Simulation summary

a-SiO2 slab with 4.1 surface OH per nm², reaction O-H* + Mo(NtBu)2(NMe2)2 → O-Mo(NtBu)2(NMe2)* + HNMe2 (Mo(NtBu)2(NMe2)2 = bis(tert-butylimido)bis(dimethylamido)molybdenum) at a full inhibitor layer of bis(dimethylamino)dimethylsilane (bound by SiMe2(NMe2)2 + H* → SiC4H12N* + C2H7N; 2.1 per nm²), less one molecule per cell,, surface cell area 1.45 nm², p = 10 Pa; transition-state theory on optB88-vdW//r2SCAN+rVV10 (remark: not checked against measurements; from a constrained structure, not a true saddle; one patch of a glass that a learned potential made; the reference layer relaxed to a lower form; the slab has a lower form; with estimated vibrations); activation energy of the reaction from the adsorbed state, from the local Arrhenius slope at 250 °C 0.38 eV; base-10 logarithm of the unimolecular rate constant from the adsorbed state in s⁻¹ at 250 °C 4.2; log10 of the reverse rate constant in s⁻¹ at 250 °C 4.8; log10 γ (γ = reaction probability per collision) at 250 °C -4.4
Cu(111) (clean surface), reaction AlMe3 → C3H8Al* + H* (by C-H scission; AlMe3 = trimethylaluminium) at a full inhibitor layer of butanethiol (bound by BuSH → C4H9S* + ½ H2; 6.1 per nm²), less one molecule per cell,, surface cell area 1.48 nm², p = 10 Pa; transition-state theory on optB88-vdW//r2SCAN+rVV10 (remark: not checked against measurements; an unconfirmed saddle; with estimated vibrations); activation energy of the reaction from the adsorbed state, from the local Arrhenius slope at 250 °C 1.26 eV; base-10 logarithm of the unimolecular rate constant from the adsorbed state in s⁻¹ at 250 °C 0.8; log10 of the reverse rate constant in s⁻¹ at 250 °C 5.3; log10 γ (γ = reaction probability per collision) at 250 °C -11.3
clean TiN(100), reaction Ru(EtCp)2 → C14H17Ru* + H* (by C-H scission, on the surface's metal atoms; Ru(EtCp)2 = bis(ethylcyclopentadienyl)ruthenium) at a full inhibitor layer of 3-hexyne (bound by hexyne → C6H9* + ½ H2; 2.8 per nm²), less one molecule per cell,, surface cell area 1.78 nm², p = 10 Pa; transition-state theory on r2SCAN+rVV10 (remark: not checked against measurements; its electronic state is in doubt; with estimated vibrations); activation energy of the reaction from the adsorbed state, from the local Arrhenius slope at 250 °C 1.66 eV; log10 of the pre-exponential factor for the reaction from the adsorbed state in s⁻¹ at 250 °C 13.5; base-10 logarithm of the unimolecular rate constant from the adsorbed state in s⁻¹ at 250 °C -2.5; log10 of the reverse rate constant in s⁻¹ at 250 °C 5.8; log10 γ (γ = reaction probability per collision) at 250 °C -11.7
amorphous Si3N4 surface with 4.3 NH2 nm⁻² and 4.3 NH nm⁻², reaction N-H* + Hf(NMe2)4 → N-Hf(NMe2)3* + HNMe2 (Hf(NMe2)4 = tetrakis(dimethylamido)hafnium) at a full inhibitor layer of CF3COOH (bound by CF3COOH + NH2* → C2O2F3* + NH3; 3.4 per nm²), surface cell area 1.16 nm², p = 10 Pa; transition-state theory on HSE06-D3(BJ)//r2SCAN+rVV10 (remark: not checked against measurements; its edge-sharing tetrahedra may be unusually reactive; one patch of a glass that a learned potential made; the slab has a lower form; with estimated vibrations); activation energy of the reaction from the adsorbed state, from the local Arrhenius slope at 250 °C 1.63 eV; base-10 logarithm of the unimolecular rate constant from the adsorbed state in s⁻¹ at 250 °C -6.5; log10 γ (γ = reaction probability per collision) at 250 °C -21.1
W(110) (clean surface), reaction Ru(EtCp)2 → C14H17Ru* + H* (by C-H scission; Ru(EtCp)2 = bis(ethylcyclopentadienyl)ruthenium) at a full inhibitor layer of aniline (bound by aniline → C6H6N* + ½ H2; 2.0 per nm²), surface cell area 1.48 nm², p = 10 Pa; transition-state theory on r2SCAN+rVV10 (remark: not checked against measurements; with estimated vibrations); activation energy of the reaction from the adsorbed state, from the local Arrhenius slope at 250 °C 0.24 eV; log10 of the pre-exponential factor for the reaction from the adsorbed state in s⁻¹ at 250 °C 12.6; base-10 logarithm of the unimolecular rate constant from the adsorbed state in s⁻¹ at 250 °C 10.3; log10 of the reverse rate constant in s⁻¹ at 250 °C 4.5; log10 γ (γ = reaction probability per collision) at 250 °C 0.0
a-HfO2 slab with 6.7 surface OH per nm², reaction O-H* + Hf(MeCp)2Me2 → O-Hf(MeCp)2Me* + CH4 (Hf(MeCp)2Me2 = dimethylbis(methylcyclopentadienyl)hafnium) at a full inhibitor layer of (dimethylamino)trimethylsilane (bound by SiMe3(NMe2) + H* → SiC3H9* + C2H7N; 2.5 per nm²), less one molecule per cell,, surface cell area 1.19 nm², p = 10 Pa; transition-state theory on optB88-vdW//r2SCAN+rVV10 (remark: not checked against measurements; one patch of a glass that a learned potential made; with estimated vibrations); activation energy of the reaction from the adsorbed state, from the local Arrhenius slope at 250 °C 1.40 eV; base-10 logarithm of the unimolecular rate constant from the adsorbed state in s⁻¹ at 250 °C -1.9; log10 γ (γ = reaction probability per collision) at 250 °C -8.6
a-Al2O3 slab with 7.2 surface OH per nm², reaction [C4H10O3P]* + Mo(PhEt)2 → [C4H10O3P]Mo(PhEt)* + PhEt (Mo(PhEt)2 = bis(ethylbenzene)molybdenum) at a full inhibitor layer of butylphosphonic acid (bound by BuPO3H2 + OH* → PC4H10O3* + H2O; 5.4 per nm²), surface cell area 1.11 nm², p = 10 Pa; transition-state theory on optB88-vdW//r2SCAN+rVV10 (remark: not checked against measurements; crowded by its periodic images; from a constrained structure, not a true saddle; one patch of a glass that a learned potential made; the constraint may raise the top; the reference layer relaxed to a lower form; the slab has a lower form; with estimated vibrations); activation energy of the reaction from the adsorbed state, from the local Arrhenius slope at 250 °C 3.92 eV; base-10 logarithm of the unimolecular rate constant from the adsorbed state in s⁻¹ at 250 °C -25.6
dimerized Si(100)-(2×1) surface saturated with one H atom per dimer atom, reaction Si-H* + HfCpCl3 → Si-Cl* + HfH(C5H5)Cl2 (HfCpCl3 = trichloro(cyclopentadienyl)hafnium), surface cell area 1.18 nm², p = 10 Pa; transition-state theory on optB88-vdW//r2SCAN+rVV10 (remark: r2SCAN+rVV10 missed its lab check on sticking probabilities); activation energy of the reaction from the adsorbed state, from the local Arrhenius slope at 250 °C 1.15 eV; base-10 logarithm of the unimolecular rate constant from the adsorbed state in s⁻¹ at 250 °C 0.8; log10 of the reverse rate constant in s⁻¹ at 250 °C 9.8; log10 γ (γ = reaction probability per collision) at 250 °C -11.7
bare (100)-oriented Ge surface reconstructed into a p(2×2) pattern of tilted dimers, reaction PH3 → PH2* + H*, surface cell area 1.28 nm², p = 10 Pa; transition-state theory on optB88-vdW//r2SCAN+rVV10 (remark: r2SCAN+rVV10 missed its lab check on sticking probabilities; a lower path may exist); activation energy of the reaction from the adsorbed state, from the local Arrhenius slope at 250 °C 0.58 eV; base-10 logarithm of the unimolecular rate constant from the adsorbed state in s⁻¹ at 250 °C 6.7; log10 of the reverse rate constant in s⁻¹ at 250 °C 4.3; log₁₀ of the forward reaction rate per surface site (s⁻¹) at 250 °C, back reaction ignored 3.0
bare Ru(0001), reaction [C2H5O]* + Ru(dmbd)(CO)3 → [C2H5O]Ru(dmbd)(CO)2* + CO (Ru(dmbd)(CO)3 = tricarbonyl(2,3-dimethylbutadiene)ruthenium) at a full inhibitor layer of ethanol (bound by EtOH → C2H5O* + ½ H2; 5.7 per nm²), less one molecule per cell,, 1.57 nm² cell, gas at 10 Pa; transition-state theory on rev-vdW-DF2//r2SCAN+rVV10 (remark: not checked against measurements; from a constrained structure, not a true saddle; the top may be a constrained point on the way into the layer; with estimated vibrations); activation energy of the reaction from the adsorbed state, from the local Arrhenius slope at 250 °C 1.39 eV; base-10 logarithm of the unimolecular rate constant from the adsorbed state in s⁻¹ at 250 °C -1.3; log10 of the reverse rate constant in s⁻¹ at 250 °C -6.4; log10 γ (γ = reaction probability per collision) at 250 °C -17.6
Mo(110) (clean surface), reaction [C4H9S]* + MoOF4 → F* + [C4H9S]MoOF3* at a full inhibitor layer of butanethiol (bound by BuSH → C4H9S* + ½ H2; 5.9 per nm²), less one molecule per cell,, surface cell area 1.54 nm², p = 10 Pa; transition-state theory on optB88-vdW//r2SCAN+rVV10 (remark: not checked against measurements; a structure isn't fully relaxed; from a constrained structure, not a true saddle; its electronic state is in doubt; the adsorbed precursor is ionized, so this holds only at about one per cell; the top may be a constrained point on the way into the layer; with estimated vibrations); activation energy of the reaction from the adsorbed state, from the local Arrhenius slope at 400 °C 0.09 eV; base-10 logarithm of the unimolecular rate constant from the adsorbed state in s⁻¹ at 400 °C 11.5
a-TiO2 slab with 4.1 surface OH per nm², reaction O-H* + HfCl4 → O-HfCl3* + HCl at a full inhibitor layer of ethanol (bound by EtOH + OH* → C2H5O* + H2O; 4.1 per nm²), less one molecule per cell,, surface cell area 1.46 nm², p = 10 Pa; transition-state theory on ωB97M-V//r2SCAN+rVV10 (remark: not checked against measurements; from a constrained structure, not a true saddle; one patch of a glass that a learned potential made; the products lie above the transition state; with estimated vibrations); activation energy of the reaction from the adsorbed state, from the local Arrhenius slope at 250 °C 1.00 eV; base-10 logarithm of the unimolecular rate constant from the adsorbed state in s⁻¹ at 250 °C 3.5; log10 γ (γ = reaction probability per collision) at 250 °C 0.0